Calculated properties

HSE06@PBE run on Cd2SSe (space group P3m1), (11-20) surface, 6.3 Å film finished: E_vac − E_VBM = 6.54 eV
r²SCAN run on PtPd3Sb (space group C2/m), Ag substituting for Pd (next to 6 Pd, 1 Pt and 5 Sb), 1 in 18 finished: electronic DOS in a window of about ±0.4 eV centered on the Fermi energy = 0.582 states/eV per atom
GAM run on TaW3Mo2N6 (space group P3m1), Cr substituting for Mo (site 1 of 2), 25% Cr finished: electronic DOS in a window of about ±0.4 eV centered on the Fermi energy = 0.623 states/eV per atom, spin polarization ratio near the Fermi energy = 3.93 %, net spin magnetisation per cell = 2.381 μB, maximum spin magnetic moment on a single atom = 2.305 μB
WC run on HfZr2Ru3 (space group P-3m1), (10-10) surface, 11.8 Å film finished: work function φ = 3.09 eV
SCAN run on Sc7CoBr12 (space group R-3, no. 148), hafnium-on-scandium substitution (HfSc) (next to 5 Br and 1 Co), 14.3% Hf-doped finished: net spin magnetisation per cell = 1 μB, maximum spin magnetic moment on a single atom = 0.538 μB
HSE06 run on Mg6Ga2N (space group Fm-3m, no. 225), (111) face, film 5.0 angstroms in thickness (remark: doubtful: it includes the strain energy of another functional's geometry) finished: specific surface energy = 0.69 J/m2
MS-B86bl run on MgHf4N5 (space group I4/m, no. 87) finished: electronic DOS in a window of about ±0.4 eV centered on the Fermi energy = 0.198 states/eV per atom
GGA-PBEsol run on LiAuP2 (space group C2/m, no. 12), mercury-on-gold substitution (HgAu), 1-in-12 replacement (remark: doubtful) finished: substitutional energy = 0.40 eV
HSE06 run on BaCu2In (space group R-3m, no. 166), (11-20) face, film 6.7 angstroms in thickness (remark: doubtful: it includes the strain energy of another functional's geometry) finished: specific surface energy = 0.76 J/m2
PET-OMat-S+D3(BJ) (machine-learned potential) run on InGa2AlSe6 (space group C2/c, no. 15), (001) face, film 9.8 angstroms in thickness finished: specific surface energy = 0.46 J/m2
HSE12 run on Si2Te2I (space group P-1, no. 2), 2D slab, thickness of 2 layers finished: electron affinity (EA) = 3.14 eV
SevenNet-0 (machine-learned potential) run on Sc3IrO (space group R-3c, no. 167), (10-10) face, film 5.3 angstroms in thickness finished: specific surface energy = 0.96 J/m2
r²SCAN+D4 run on CdZn2Se2Te (space group Cm, no. 8), neutral zinc-site vacancy (VZn) (site 3 of 4), 36-atom supercell, referenced to the pure elements (remark: doubtful: it includes the strain energy of another functional's geometry) finished: E_f = 3.39 eV
HSE06 run on MnAu6Cd2 (space group C2/m, no. 12) (remark: not the ground state) finished: ΔEf = -0.22 eV/atom
HSE06 run on PdAu2Al6 (space group Immm) (remark: doubtful: it includes the strain energy of another functional's geometry) finished: ΔEf = -0.55 eV/atom
GGA-PBEsol run on RuCo4Si5 (space group P4/mmm, no. 123), (101) face, film 11.1 angstroms in thickness finished: electronic DOS in a window of about ±0.2 eV centered on the Fermi energy = 0.563 states/eV per atom, spin polarization ratio near the Fermi energy = 0.31 %, maximum spin magnetic moment on a single atom = 0.652 μB